harmonic transition-state theory on rev-vdW-DF2 predicts that CH2CCH2O* dissociation to CHCCH2O* + H* at the (0001) surface of cobalt (remark: this method missed its lab check on barriers) has a log10 kf(200 °C) in s⁻¹ of 11.4, a log10 kf(300 °C) in s⁻¹ of 11.7, a log10 kf(400 °C) in s⁻¹ of 11.8 and a log10(k_rev/s⁻¹) at 300 °C, per site at unit coverages of 5.4.
harmonic transition-state theory on r²SCAN+rVV10//rev-vdW-DF2 predicts that CH3CH(CH2)CH3(ads) → CH3C(CH2)CH3(ads) + H(ads) on Al3Ta(110) (Al termination, Al precoverage 17.2 nm⁻²) (slab area 1.4 × 10⁻¹⁴ cm² per cell) (remark: the same calculation in rev-vdW-DF2 missed its lab check on clean surfaces' barriers; the surface itself rearranges) has a log10 kf(200 °C) in s⁻¹ of 4.9, a log10 kf(300 °C) in s⁻¹ of 6.4 and a log10 kf(400 °C) in s⁻¹ of 7.4.
harmonic transition-state theory on r²SCAN+rVV10//rev-vdW-DF2 gives the reaction SiH3CH3* → CH3* + SiH3* on Si-terminated tetragonal MoSi2(112) precovered with 6.5 CH3 per nm² (slab area 1.24 × 10⁻¹⁴ cm² per cell) (remark: the same calculation in rev-vdW-DF2 missed its lab check on clean surfaces' barriers; the surface itself rearranges; the layer rearranges into a lower form than its reference; the layer has a lower arrangement that the search missed; the barrier may be far too high, as the path may not begin at the reactant's lowest pose; counts from the reactant's rearranged layer; the top may be too high, as its layer is in a higher form than the reactant's; may include a further rebuilding of the surface) a log10 kf(200 °C) in s⁻¹ of -21.1, a log10 kf(300 °C) in s⁻¹ of -15.5 and a log10 kf(400 °C) in s⁻¹ of -11.7.
harmonic transition-state theory on RPBE//rev-vdW-DF2 predicts that NH3* + Cl* -> NH2* + HCl* on Al/Ru-terminated RuAl (110) has a common logarithm of the rate constant of the forward reaction in s⁻¹ per site, at 200 °C and unit coverages of -3.6, a common logarithm of the rate constant of the forward reaction in s⁻¹ per site, at 300 °C and unit coverages of -0.8, a common logarithm of the rate constant of the forward reaction in s⁻¹ per site, at 400 °C and unit coverages of 1.2 and a log10(k_rev/s⁻¹) at 300 °C, per site at unit coverages of 10.6.
harmonic transition-state theory on optB88-vdW//rev-vdW-DF2 gives the dissociation of adsorbed SiI into adsorbed I and adsorbed Si on the Si-terminated Mo5Si3(110) surface (remark: the same calculation in rev-vdW-DF2 missed its lab check on barriers; an earlier saddle may be higher) a log10 kf(200 °C) in s⁻¹ of 11.9, a log10 kf(300 °C) in s⁻¹ of 12.0, a log10 kf(400 °C) in s⁻¹ of 12.1 and a log10(k_rev/s⁻¹) at 300 °C, per site at unit coverages of 9.1.
harmonic transition-state theory on RPBE//rev-vdW-DF2 gives the reaction Ir(cyclo[C(CHCH3)CHCHCHCH])* → Ir* + cyclo[C(CHCH3)CHCHCHCH]* on Ir(111) precovered with 3.9 N per nm² (1.03 nm² cell) (remark: DFT didn't follow the whole path) a log10 kf(200 °C) in s⁻¹ of -17.2, a log10 kf(300 °C) in s⁻¹ of -12.0, a log10 kf(400 °C) in s⁻¹ of -8.3 and a log10(k_rev/s⁻¹) at 300 °C, per site at unit coverages of -4.3.
harmonic transition-state theory on r²SCAN+rVV10//rev-vdW-DF2 predicts that Al(CH2CHCH2)(CH3)2* → Al(CH2CHCH2)(CH3)* + CH3* on Al-terminated Ni2Al3(10-11) (remark: the same calculation in rev-vdW-DF2 missed its lab check on barriers) has a log10 kf(200 °C) in s⁻¹ of 8.6, a log10 kf(300 °C) in s⁻¹ of 9.2, a log10 kf(400 °C) in s⁻¹ of 9.7, a log10(k_rev/s⁻¹) at 300 °C, per site at unit coverages of 5.7 and a common logarithm of the reaction probability per molecule striking the surface from the gas at 300 °C of 0.0.
harmonic transition-state theory on rev-vdW-DF2 predicts that surface reaction SiH3CH3* → CH3* + SiH3* over Si-terminated tetragonal WSi2(112) pre-covered by 16.9 F atoms per square nanometre (slab area 1.24 × 10⁻¹⁴ cm² per cell) (remark: this method missed its lab check on clean surfaces' barriers; the surface itself rearranges; the layer rearranges into a lower form than its reference; the layer has a lower arrangement that the search missed; the barrier may be too high, as the path starts above the reactants' lowest state; counts from the reactant's rearranged layer; the top may be too high, as its layer is in a higher form than the reactant's; may include a further rebuilding of the surface; only an estimate, as no saddle converged) has a log10 kf(200 °C) in s⁻¹ of -50.7, a log10 kf(300 °C) in s⁻¹ of -40.0 and a log10 kf(400 °C) in s⁻¹ of -32.4.
harmonic transition-state theory on r²SCAN+rVV10//rev-vdW-DF2 gives the elementary step N2H4* + Cl* ⟶ NH2NH* + HCl* on Cl-precovered Rh(211) at 5.6 Cl per nm² (slab area 1.07 × 10⁻¹⁴ cm² per cell) (remark: the same calculation in rev-vdW-DF2 missed its lab check on clean surfaces' barriers; the slab's lower magnetic state isn't used) a common logarithm of the rate constant of the forward reaction in s⁻¹ per site, at 200 °C and unit coverages of -3.0, a common logarithm of the rate constant of the forward reaction in s⁻¹ per site, at 300 °C and unit coverages of -0.1, a common logarithm of the rate constant of the forward reaction in s⁻¹ per site, at 400 °C and unit coverages of 2.0 and a log10(k_rev/s⁻¹) at 300 °C, per site at unit coverages of 5.4.
harmonic transition-state theory on rev-vdW-DF2 predicts that the reaction Hf(CH3)2Cp2* → Hf(CH3)Cp2* + CH3* on Hf/N-terminated HfN(100) (remark: this method missed its lab check on barriers; an adsorbed state has a lower form, perhaps behind a barrier) has a log10 kf(200 °C) in s⁻¹ of 4.5, a log10 kf(300 °C) in s⁻¹ of 5.8 and a log10 kf(400 °C) in s⁻¹ of 6.7.
harmonic transition-state theory on RPBE//rev-vdW-DF2 gives the reaction Al(C2H5)* + H* → Al* + C2H6* on Al/Cu-terminated θ-CuAl2(101) a common logarithm of the rate constant of the forward reaction in s⁻¹ per site, at 200 °C and unit coverages of -3.6, a common logarithm of the rate constant of the forward reaction in s⁻¹ per site, at 300 °C and unit coverages of -0.7, a common logarithm of the rate constant of the forward reaction in s⁻¹ per site, at 400 °C and unit coverages of 1.3 and a log10(k_rev/s⁻¹) at 300 °C, per site at unit coverages of -2.7.
harmonic transition-state theory on optB88-vdW//rev-vdW-DF2 gives the reaction SiCl(CH3)3* → SiCl(CH3)2* + CH3* on W(110) (remark: the same calculation in rev-vdW-DF2 missed its lab check on barriers; the path may rise further; a lower path, on which other bonds change too, may exist; only an estimate, as no saddle converged; further bonds break past the saddle) a log10 kf(200 °C) in s⁻¹ of 3.5, a log10 kf(300 °C) in s⁻¹ of 4.9, a log10 kf(400 °C) in s⁻¹ of 5.9, a log10(k_rev/s⁻¹) at 300 °C, per site at unit coverages of -3.3 and a common logarithm of the reaction probability per molecule striking the surface from the gas at 300 °C of -4.8.
harmonic transition-state theory on RPBE//rev-vdW-DF2 gives the ZrF2* → ZrF* + F* step on Al-terminated D0₂₃-ZrAl3(110) (remark: the saddle has no imaginary mode on a rigid slab) a log10 kf(200 °C) in s⁻¹ of 4.3, a log10 kf(300 °C) in s⁻¹ of 5.8, a log10 kf(400 °C) in s⁻¹ of 6.9 and a log10(k_rev/s⁻¹) at 300 °C, per site at unit coverages of 6.8.
harmonic transition-state theory on RPBE//rev-vdW-DF2 gives the reaction CH3CHOH* → CH3COH* + H* on Pt(111) a log10 kf(200 °C) in s⁻¹ of 8.3, a log10 kf(300 °C) in s⁻¹ of 9.1, a log10 kf(400 °C) in s⁻¹ of 9.6 and a log10(k_rev/s⁻¹) at 300 °C, per site at unit coverages of 4.6.
harmonic transition-state theory on RPBE//rev-vdW-DF2 predicts that the reaction Mo((CH3)3CN)2(N(CH3)2)2* → Mo((CH3)3CN)2(CH3NCH2)(N(CH3)2)* + H* on Mo(110) precovered with 24.0 B per nm² (slab area 1.75 × 10⁻¹⁴ cm² per cell) (remark: the search may have missed a lower arrangement of the layer) has a log10 kf(200 °C) in s⁻¹ of 6.5, a log10 kf(300 °C) in s⁻¹ of 7.8, a log10 kf(400 °C) in s⁻¹ of 8.8 and a common logarithm of the reaction probability per molecule striking the surface from the gas at 300 °C of -13.9.
harmonic transition-state theory on r²SCAN+rVV10//rev-vdW-DF2 predicts that the step Si3H8* → SiH3SiH2SiH2* + H* on Cl-precovered CsCl-type RuSi(110) (Ru/Si termination, 7.2 Cl nm⁻²) (slab area 0.97 × 10⁻¹⁴ cm² per cell) (remark: the same calculation in rev-vdW-DF2 missed its lab check on clean surfaces' barriers; the surface itself rearranges; the layer rearranges into a higher form than its reference, and a lower one may exist; it may split as it lands; the barrier may be too high, as the path starts above the reactants' lowest state; the saddle has no imaginary mode on a rigid slab; the saddle is mainly another motion than the bond's breaking) has a log10 kf(200 °C) in s⁻¹ of 0.2, a log10 kf(300 °C) in s⁻¹ of 2.4 and a log10 kf(400 °C) in s⁻¹ of 4.0.